Computed values

gaseous Co(EtCp)(OH), name: (ethylcyclopentadienyl)(hydroxo)cobalt | G0W0@ωB97X-D3(BJ)//ωB97X-D3(BJ) (remark: not checked against measurements) | binding energy of occupied level 31 (counted from the highest, with levels of like energy grouped) 17.9 eV | binding energy of occupied level 32 (counted from the highest, with levels of like energy grouped) 18.3 eV | binding energy of occupied level 33 (counted from the highest, with levels of like energy grouped) 20.6 eV | binding energy of occupied level 34 (counted from the highest, with levels of like energy grouped) 22.6 eV | binding energy of occupied level 35 (counted from the highest, with levels of like energy grouped) 24.8 eV | binding energy of occupied level 36 (counted from the highest, with levels of like energy grouped) 27.3 eV